Computed values

- AuBaGa2Sn (I4mm, tetragonal): DFT-r2SCAN E_form -0.59 eV atom⁻¹
- Fe6NiRh (Cmmm, orthorhombic): DFT-r2SCAN ⟨q_Bader⟩(Fe) 0.21 e, ⟨q_Bader⟩(Ni) -0.36 e, ⟨q_Bader⟩(Rh) -0.89 e
- LaP3Sc2 (P-3m1, trigonal): DFT-r2SCAN σ_abs/V for a small spherical nanoparticle in water at λ = 400–700 nm 12 μm²/μm³, σ_abs/V for a small spherical nanoparticle in water at λ = 700–1350 nm 4.6 μm²/μm³
- FrPo2Y (P6_3/mmc, hexagonal): DFT-r2SCAN r2SCAN gap without SOC 1.43 eV
- PuRb4Te8U3 (R-3m, rhombohedral): r2SCAN+rVV10 number of electrons in occupied 5f states per Pu atom 5.5, EF-referenced center of mass of the occupied Pu 5f partial DOS -1.18 eV, number of electrons in occupied 5s states per Te atom 1.7, EF-referenced center of mass of the occupied Te 5s partial DOS -11.15 eV, number of electrons in occupied 5p states per Te atom 4.7, EF-referenced center of mass of the occupied Te 5p partial DOS -2.81 eV
- TiRh4Zn2Ge (P4/mmm): DFT-r2SCAN imaginary part of the interband dielectric function at 3 eV 22, imaginary part of the interband dielectric function at 5 eV 9.2
- CoCrN2 (I-42d, tetragonal): DFT-r2SCAN real part ε1 of the complex permittivity for 633 nm light 6.3, optical dielectric constant (imaginary part, 633 nm) 13
- EuKO4P (Pnma, orthorhombic): DFT-r2SCAN ⟨V_Bader⟩(K) 17.1 Å3, ⟨V_Bader⟩(Eu) 18.1 Å3, ⟨V_Bader⟩(P) 2.8 Å3, ⟨V_Bader⟩(O) 15.0 Å3
- C15H10BrHgI2N3O (P2_1/m, monoclinic): r2SCAN+rVV10 ⟨V_Bader⟩(Hg) 26.3 Å3, ⟨V_Bader⟩(C) 9.5 Å3, ⟨V_Bader⟩(O) 19.7 Å3, ⟨V_Bader⟩(N) 13.9 Å3, ⟨V_Bader⟩(H) 6.1 Å3, ⟨V_Bader⟩(I) 46.9 Å3
- Br5KMnPb (C2/c, monoclinic): r2SCAN+U+rVV10 K-site Vzz 1.85 ×10²¹ V/m², asymmetry parameter of the electric field gradient at K 0.21, unsigned quadrupole coupling constant (QCC) of K 2.70 MHz, highest K NQR frequency 1.36 MHz, Pb-site Vzz -18.7 ×10²¹ V/m², asymmetry parameter of the electric field gradient at Pb 0.23
- FeGeP6 (C2/m, monoclinic): DFT-r2SCAN Fe 3d PDOS at EF (states/eV/Fe atom) 0.22, Ge 4s PDOS at EF (states/eV/Ge atom) 0.046, Ge 4p PDOS at EF (states/eV/Ge atom) 0.009, P 3p PDOS at EF (states/eV/P atom) 0.057
- Au2Ga4Zr3 (C2/m, monoclinic): DFT-r2SCAN (remark: metallic, and in good metals electrons carry most of the heat) K/G 2.33, speed of longitudinal sound waves 4.53 km s⁻¹, shear wave velocity 2.37 km s⁻¹, mean sound speed 2.65 km s⁻¹, Debye temperature 300 K, minimum lattice thermal conductivity 0.75 W/m-K